DFT results

orthorhombic WCr2 (Fmmm, No. 69) by HSEsol+SOC → calculated band gap 0.00 eV
orthorhombic Cs2PtS2 (Immm, No. 71) by GGA-PBEsol → static dielectric constant 10.0
orthorhombic SrYAl2 (Amm2, No. 38) by HSE (remark: doubtful: it relaxed to a cell whose proportions differ from the given one's by over 8%) → transverse speed of sound in a polycrystal 2.890 km/s, elastic Debye temperature 309.0 K
tetragonal CaAuCuSi2 (I-4m2, No. 119), lattice fixed to that of CaNiCuSi2 by SCAN → density of states within about 0.2 eV of the Fermi level 0.248 states/eV per atom
Hf2Zr2CN3 (P4/mmm) by HSE → density of states within about 0.2 eV of the Fermi level 0.224 states/eV per atom
Ti2Au4Ni2B (I4/mmm) by SevenNet-l3i5 (machine-learned potential) → formation energy -0.04 eV per atom
monoclinic PtPdSn (C2/m, No. 12) by r²SCAN → density of states within about 0.2 eV of the Fermi level 0.437 states/eV per atom
CuHg2BSe2S2 (Pmn21) by GGA-PBEsol → elastic Debye temperature 235.9 K
hexagonal BaPt3B2 (P6/mmm, No. 191) by LDA (remark: doubtful: it includes the strain energy of another functional's geometry) → formation energy -0.40 eV per atom
trigonal YScAlN3 (P3m1, No. 156), uniaxial [1-100] strain of +1.6% by N12 → volume 11.1 Å³ per atom
hexagonal zirconium(III) nitride (P-62m, No. 189) by r²SCAN → density of states within about 0.2 eV of the Fermi level 0.659 states/eV per atom
triclinic Ba2CuAgO8 (P1, No. 1) by LDA+U (remark: doubtful: it relaxed to a cell whose proportions differ from the given one's by over 8%) → energy of mixing from BaCuO4 and BaAgO4 in the P-1 structure 4.775 meV/atom